Calculated properties

When SiMe3Cl adsorbed on fluorinated bixbyite Y2O3(111), with 9.3 F per nm² (coverage 0.52 per nm², reacted: split into SiC3H9 (on O) and Cl (on Y), 1 Si-Cl bond opened) is calculated with r2SCAN+rVV10 (remark: not checked against measurements; one of several forms of this termination; other products may be lower), the reactive adsorption energy relative to the gas-phase molecule (negative = exothermic) is -1.96 eV.

We ran r2SCAN+rVV10 on AlEt3 adsorbed on hydroxylated bixbyite In2O3(111), with 3.4 bridging OH per nm² (coverage 0.56 per nm², reacted: split into AlC4H10 (on O) and C2H5 (on O), 1 Al-C bond opened) (remark: not checked against measurements; electrons probably enter the slab's conduction band, so it's sensitive to the cell and method; counts from the monomer, though the vapour can be largely dimers; other products may be lower) and found that its reactive adsorption energy relative to the gas-phase molecule (negative = exothermic) is -3.07 eV.

We ran RPBE-D3//r2SCAN+rVV10 on HNMe2 adsorbed on Ge(100)-(2×1), with one SH and one H on each dimer, and every SH on the same side of the row (coverage 0.78 per nm², reacted: C2H8N (with H from the surface, unbound)) (remark: not checked against measurements; other products may be lower) and found that its reactive adsorption energy relative to the gas-phase molecule (negative = exothermic) is -0.75 eV.

We ran r2SCAN+rVV10 on SiH2Cl2 adsorbed on bare Cu(110) (coverage 0.93 per nm², reacted: split into SiH2Cl (on Cu) and Cl (on Cu), 1 Si-Cl bond opened) (remark: this method missed its lab check; other products may be lower) and found that its reactive adsorption energy relative to the gas-phase molecule (negative = exothermic) is -2.12 eV.